C8H10MnN12 (P-1) by r2SCAN+rVV10 shifted to the HSE06 gap => principal refractive index at 589 nm (axis close to the bc-plane normal) 1.54, n(589 nm) at 34° from c 1.81, n(589 nm) at 23° from the b axis 2.26